Simulation summary

## indium monoselenide (0001) [P6̄m2]/SrCaSn(100)
r²SCAN+rVV10 results
work per unit area to separate the interface into two free surfaces: 0.53 J/m²
minimum atom–atom distance between film and substrate: 3.08 angstrom
dipole-induced potential shift at the interface: 1.98 eV